Calculated properties

Ba2PtGaO2 (space group P4/nmm) was studied in r2SCAN, harmonic, where its lowest optical phonon at Γ (negative if imaginary) by r2SCAN equals 36 cm⁻¹, its highest phonon at Γ without the LO shift by r2SCAN equals 503 cm⁻¹, its lowest phonon among the waves that double the cell (negative if imaginary) by r2SCAN equals 21 cm⁻¹, its most imaginary phonon (negative, or 0 if there is none) by r2SCAN equals 0 cm⁻¹, its top of the phonon spectrum by r2SCAN equals 503 cm⁻¹ and its mean phonon frequency by r2SCAN equals 165 cm⁻¹. The (230) surface of Ag2CdSnSe2S2 (space group Pc) was studied in r2SCAN+rVV10 (remark: perhaps lowered by a distortion), where its surface energy equals 0.44 J/m². Within r2SCAN+rVV10, orthorhombic LaZn2AlSi (space group Imm2) is found to have a shear modulus of 56 GPa and a Young's modulus of 137 GPa. The (110) surface of Cs16Ag7Bi8RhCl48 (space group Fm-3m) was studied in DFT (r2SCAN) (remark: may be polar), where its surface energy equals 0.25 J/m². trigonal Ca2CdO3 (space group P-3m1) was studied in r2SCAN+rVV10, where its energy of formation equals -2.63 eV per atom. triclinic Zr4Ta9C11 (space group P-1) was studied in DFT (r2SCAN), where its energy of formation equals -0.83 eV per atom. orthorhombic LiCuO2 (space group Cmcm) was studied in DFT (r2SCAN), where its bulk modulus equals 95 GPa. Within r2SCANh, monoclinic NaSr3GaAs2Te2 (space group P2_1/c) is found to have a net moment of 0.00 μB per atom. spinel ZnSc2O4 was studied in r2SCANh, where its theoretical least direct gap equals 4.62 eV, its density equals 4.40 g/cm³ and its energy above competing phases equals 40 meV/atom. trigonal Sc3Hf2TiC4 (space group P-3m1) was studied in DFT (r2SCAN), where its density equals 6.55 g/cm³, its energy above competing phases equals 10 meV/atom, its cohesive energy equals 6.81 eV/atom and its states at Fermi level equals 0.37 per eV per atom. Within r2SCAN+U, triclinic La2Mo2O9 (space group P-1) is found to have a net moment of 0.00 μB per atom. Within DFT (r2SCAN), orthorhombic MnAs2 (space group Pnnm) is found to have a bulk modulus of 72 GPa. tetragonal Ba3AlO5 (space group I4/mcm) was studied in DFT (r2SCAN), where its elongation of the equilibrium shape equals 1.11, its flatness of the equilibrium shape equals 1, its share of the equilibrium shape on its main form of face equals 78 %, its mean surface energy of the equilibrium shape equals 0.62 J/m², its formation energy of a 5 nm particle equals -2.757 eV per atom and its sphericity of the equilibrium shape equals 0.91. orthorhombic AcNi2As2 (space group Pnma) was studied in DFT (PBEsol), where its energy of formation equals -0.84 eV per atom. Within HSEsol, cubic Cs16Ag7In8GaCl48 (space group Fm-3m) is found to have a density of 4.08 g/cm³ and an energy above competing phases of 20 meV/atom. Within DD-RSH-CAM with spin-orbit coupling, trigonal In2SeS (space group P3m1) is found to have a theoretical band gap of 1.36 eV. an orthorhombic Ba3ZnO4(111) slab (space group Pmm2) was studied in DFT (r2SCAN), where its surface energy equals 0.59 J/m². Within DFT (r2SCAN), monoclinic CsLa4Zn2GeAsO5 (space group P2/m) is found to have an energy of formation of -2.42 eV per atom. Within DFT (PBEsol), tetragonal Ti4CuAu3 (space group P4mm) is found to have a volume of 15.8 Å³ per atom. orthorhombic FeCo4Ge (space group Cmme) was studied in DFT (r2SCAN), where its density equals 8.79 g/cm³, its energy above competing phases equals 84 meV/atom, its cohesive energy equals 4.63 eV/atom and its states at Fermi level equals 0.63 per eV per atom. Within DFT (r2SCAN), monoclinic La2C2N (space group C2/m) is found to have a net moment of 0.00 μB per atom. Within r2SCAN+U, a monoclinic GaRhV2O8(11-2) slab (space group C2/m) (on: cation) is found to have an adsorption energy of H2O on a metal or metalloid ion of -1.79 eV, an adsorption energy of NH3 on a metal or metalloid ion of -2.44 eV and an adsorption energy of H2O on a metal or metalloid ion less that of NH3 of 0.65 eV. tetragonal CaNi4B4 (space group P4_2/n) was studied in DFT (r2SCAN), where its volume equals 10.4 Å³ per atom. Within DD-r2SCANH, Si41C39 (space group Cm) is found to have a theoretical band gap of 3.15 eV. Within r2SCAN+U+rVV10, tetragonal Ba6Ti4O13(O2) (space group P4/nmm) is found to have a shear modulus of 63 GPa and a Young's modulus of 160 GPa. Within r2SCAN+rVV10, Mg10Cd4SnTe16 (space group Imm2) is found to have a volume of 34.1 Å³ per atom. orthorhombic YBC (space group Cmcm) was studied in DFT (PBEsol), where its volume equals 12.6 Å³ per atom. trigonal Zr7Se2S12 (space group P-3) was studied in r2SCAN+rVV10, where its density equals 4.09 g/cm³, its energy above competing phases equals 42 meV/atom and its cohesive energy equals 5.71 eV/atom. Cs2BeI4 (space group P21/m) (wavelength: 170, thickness: 100, diameter: 30, bias: 2, gap: G0W0, bands: semilocal) was studied in AMSET (on r2SCAN's bands), where its mobility of electrons in the photodiode equals 14.3 cm²/(V s) and its mobility of holes in the photodiode equals 2.5 cm²/(V s). The (001) surface of Tl2Cr3O12 (space group P21/c) was studied in r2SCAN+U, where its adsorption energy of H2O on a metal or metalloid ion equals -0.91 eV, its adsorption energy of NH3 on a metal or metalloid ion equals -1.36 eV and its adsorption energy of H2O on a metal or metalloid ion less that of NH3 equals 0.45 eV. Within DFT (r2SCAN), TiW2N5 (space group Cmcm) is found to have a volume of 11.9 Å³ per atom. Within DFT (r2SCAN), a rhombohedral CsScTe2(10-14) slab (space group R-3m) is found to have an ionization potential of 4.19 eV.